With DFT-r2SCAN, we obtain for interstitial F next to interstitial H in monoclinic HfO2 in P21/c (net spin 0 μB at charge 0 and 1 μB at charge -1) (remark: one charge is never the lowest (negative U); one charge would lose its carrier to a band; the host also self-traps holes; such energies were too low in their lab check) a vertical emission energy if radiative (hole capture at charge -1) of 4.00 eV.